Calculated properties

Compound, Symmetry, Functional, Result
Fe2YCP, Cmcm, r²SCAN, elastic constant (C11) 265 GPa; elastic constant (C12) 90.3 GPa; elastic constant (C13) 84.8 GPa; elastic constant (C22) 272 GPa; elastic constant (C23) 43.3 GPa; elastic constant (C33) 253 GPa
KGdSe4, P4/nbm, r2SCAN+rVV10, volume 27 Å³/atom
C9H8N12O8, P-1, r2SCAN+rVV10, mean Bader charge (C) 0.55 e; mean Bader charge (H) 0.38 e; mean Bader charge (O) -0.46 e; mean Bader charge (N) -0.36 e
SnRhTb, P-62m, r²SCAN, states at Fermi level with spin-orbit coupling 0.66 per eV per atom
Cu4Zn4Ga, I4/mmm, r²SCAN, mean Bader charge (Cu) -0.10 e; mean Bader charge (Zn) 0.12 e; mean Bader charge (Ga) -0.05 e
Bi12Pd4Sr, Im-3, r2SCAN+rVV10, states at Fermi level with spin-orbit coupling 0.42 per eV per atom
Ta3Zr, Cmmm, r²SCAN, shear modulus 47.4 GPa; Young's modulus 129 GPa; Poisson ratio 0.37; density 13.8 g/cm³; hydrostatic bulk modulus 161 GPa; universal anisotropy index 0.27
Ga2Mn6N, P4/mmm, r²SCAN, magnetisation 0.72 T; spin polarisation at Fermi level -2 %
SrCa, P4/nmm, r²SCAN, field gradient Vzz (Sr) -0.85 ×10²¹ V/m²; field gradient's asymmetry (Sr) 0.00; quadrupole coupling size (Sr) 6.25 MHz; highest NQR line (Sr) 1.04 MHz; field gradient Vzz (Ca) 0.21 ×10²¹ V/m²; field gradient's asymmetry (Ca) 0.00
CoNd2Ge2, C2/m, r²SCAN, elastic constant (C11) 102 GPa; elastic constant (C12) 49.1 GPa; elastic constant (C13) 32.4 GPa; elastic constant (C22) 154 GPa; elastic constant (C23) 38.1 GPa; elastic constant (C33) 149 GPa
Np2MnRb2S6, C2/m, r2SCAN+rVV10, energy above hull 34 meV/atom; cohesive energy 4.67 eV/atom; density 4.76 g/cm³; formation energy with spin-orbit coupling -1.631 eV/atom
Rh3PdNa3S8, R-3m, r2SCAN shifted to the HSE06 gap, refractive index at 589 nm (across c) 4.12; refractive index at 589 nm (along c) 2.80